Calculated properties

Calculations on the reaction Si(nPr)(OMe)3 → C6H15O3Si* + H* (by C-H scission, on the surface's metal atoms; Si(nPr)(OMe)3 = trimethoxy(propyl)silane) on bare cubic TaN(100), distorted (1.54 nm² cell) with r2SCAN+rVV10 (remark: a structure isn't fully relaxed; its electronic state is in doubt; the ideal slab's distortion is peculiar to this cell) yield a dTS(C–H) of the bond cleaved in the reaction of 1.49 Å, a lower bound on the imaginary frequency of the transition state of 755 cm⁻¹ and a ZPE correction to ETS (reference: separated reactants) of -0.07 eV.
Calculations on the reaction O-[C3H9Si]* + MoO2(acac)2 → O-MoO(acac)2(O[C3H9Si])* (MoO2(acac)2 = bis(acetylacetonato)dioxomolybdenum) at a full inhibitor layer of (dimethylamino)trimethylsilane (bound by SiMe3(NMe2) + H* → SiC3H9* + C2H7N; 2.7 per nm²) on amorphous Al2O3 with 7.2 OH per 100 Å² of surface (1.11 nm² slab cell, gas phase at 10 Pa) with transition-state theory on optB88-vdW//r2SCAN+rVV10 (remark: not checked against measurements; one patch of a glass that a learned potential made; the slab has a lower form; with estimated vibrations) yield a log k (base 10, k in s⁻¹) for the surface reaction from the adsorbed state at 250 °C of -7.6.